Computed values

We ran hybrid DFT (HSE06) on Ba5Bi3O (No. 62) and found that its calculated E_gap is 0.00 eV.

We ran Boltzmann equation in r2SCAN+U on LiNi4O8 (No. 12) (temperature: 300) (remark: without scattering by spins) and found that its mean phonon thermal conductivity κ_ph at room temperature calculated using r2SCAN with a Hubbard U correction is 7.38 W/mK, its lowest directional κ_L at room temperature (r2SCAN+U, phonon BTE) is 0.62 W/mK and its ratio of κ_ph along the most conductive direction to that along the least conductive (300 K, Boltzmann equation, r²SCAN+U) is 17.66.

When Al2CN2Ti5 (No. 166) is calculated with hybrid DFT (HSE06), the calculated E_gap is 0.00 eV.

We ran DFT (r2SCAN) on Ag4Au4Ba3 (No. 71) and found that its net magnetization is 0.00 μ_B/atom.

When Ba5Bi2O2 (No. 46) is calculated with G0W0@r2SCAN (with r2SCAN's spin-orbit coupling added), the calculated E_g^dir (G0W0+SOC) is 1.39 eV and the calculated difference between the direct and fundamental band gaps (G0W0+SOC) is 0.08 eV.

When cristobalite-like boron phosphate is calculated with r2SCAN0, the E_f is -2.56 eV per atom.

We ran DFT (r2SCAN) on Cu2GeTeS2 (Imm2) and found that its λ (r2SCAN, 0.1 holes/atom) is 0.26, its logarithmic average phonon frequency ω_log at 0.1 holes per atom in r2SCAN is 14.4 meV, its superconducting T_c from an anisotropic r2SCAN calculation at a hole concentration of 0.1 per atom is 0.0 K and its r2SCAN superconducting transition temperature at a doping of 0.1 holes per atom is 0.0 K.

We ran r2SCAN's bands fitted to HSE06's (with spin-orbit coupling) on AgInSeTe (No. 24) (temperature: 300, bands: hse06, carriers: electrons, doping: 19) and found that its input bandgap (HSE06+SOC) is 0.81 eV.

When Ga2TeS2 (I41md) is calculated with r2SCAN+rVV10, the a-axis lattice thermal conductivity at room temperature (r2SCAN, phonon BTE) is 4.41 W/mK, the b-axis lattice thermal conductivity at room temperature from the Boltzmann transport equation with r2SCAN is 4.41 W/mK, the c-axis lattice thermal conductivity at room temperature from the Boltzmann transport equation with r2SCAN is 4.69 W/mK, the r2SCAN BTE mean free path Λ_50 at 50% thermal conductivity accumulation at room temperature is 164.9 nm, the κ_L (avg., isotopically pure, 300 K, r2SCAN-BTE) is 4.58 W/mK and the four-phonon contribution to the total scattering rate of heat-carrying phonons at room temperature (BTE, r2SCAN) is 9.5 %.

We ran an independent-particle absorption spectrum (r2SCAN, shifted to HSE06's gap) on Mg2O8Ti3 (No. 186) (gap: HSE06, wavelength: 589, thickness: 500) and found that its calculated absorption onset relative to the band gap is 0.12 eV, its 589 nm refractive index is 2.16 and its birefringence at a wavelength of 589 nm is 0.256.

When a (103) slab of CuLi2Sn2 (No. 141) is calculated with r2SCAN+rVV10, the γ_surf is 0.90 J/m^2.

When chalcopyrite zinc silicon arsenide (No. 122) (temperature: 300, mass of: Zn, mass: 112.4) is calculated with Boltzmann equation in r2SCAN+rVV10, with Zn's mass set to 112.4, the share of κ_lat due to interband phonon tunnelling at room temperature (r2SCAN, Boltzmann equation, mass substitution on one element) is 0.84 %, the four-phonon contribution to the total scattering rate of heat-carrying phonons at room temperature with one element's mass modified (BTE, r2SCAN) is 8.6 %, the phonon mean free path at 50% cumulative lattice thermal conductivity at room temperature (BTE, r2SCAN, one element's mass changed) is 304.2 nm, the a-axis lattice thermal conductivity κ_lat at room temperature with mass substitution on one element (r2SCAN, phonon BTE) is 14.69 W/mK, the b-direction κ_ph at room temperature from the Peierls–Boltzmann equation at the r²SCAN level, with one element assigned a different atomic mass is 14.69 W/mK and the c-axis lattice thermal conductivity at room temperature from the Boltzmann transport equation in r2SCAN with the atomic mass of one element altered is 14.02 W/mK.

We ran hybrid DFT (HSE06) on Al2BeN4Si (No. 121) and found that its calculated minimum direct energy gap is 4.69 eV.

We ran DFT (r2SCAN) on Ag4Cd3Li4 (No. 71) and found that its modulus of rigidity is 21 GPa and its Young's modulus is 55 GPa.

We ran r2SCAN's bands with HSE06's correction to the gap (with spin-orbit coupling) on tin sesquioxide (No. 148) (temperature: 300, carriers: holes, doping: 19) and found that its bandgap calculated with spin–orbit coupling (SOC) is 3.21 eV.

We ran r2SCAN+rVV10 on BiGaSn2 (No. 122) and found that its width of the energy window where the principal components of Re ε differ in sign is 0.00 eV, its C* value in CIELAB colour space is 5, its CIE 1976 lightness (L*) is 72.7, its red–green coordinate a* is -1, its b* value is -5 and its minimum plasma frequency over polarization directions is 1.53 eV.

When AlMn3V2 (No. 65) is calculated with DFT (r2SCAN), the atomic volume is 13.7 A^3/atom.

We ran DFT (r2SCAN) on potassium fluorochromate (No. 1) and found that its E_f is -2.19 eV per atom.

When a (151) slab of BNbTa (No. 63) is calculated with r2SCAN+rVV10, the γ_surf is 3.58 J/m^2.

When CuFSrTe (No. 129) is calculated with hybrid DFT (HSE06), the net magnetization is 0.00 μ_B/atom.

When ordered InAs0.875P0.125 (No. 216) is calculated with r2SCAN+rVV10, the net magnetization is 0.00 μ_B/atom.

We ran DFT (r2SCAN) on AsS3Y4 (No. 139) and found that its r2SCAN electron-phonon resistivity at room temperature in the lowest-resistivity direction, including any SOC correction is 21.02 μΩ·cm.

We ran r2SCAN+rVV10 on CdIn2P4Sn (No. 121) and found that its net magnetization is 0.00 μ_B/atom.

Measurements on MgGeP2 (sphalerite, F-43m) find a band gap of 2.0 eV. We ran hybrid DFT (HSE06) on chalcopyrite magnesium germanium phosphide and found that its calculated minimum direct energy gap is 2.11 eV.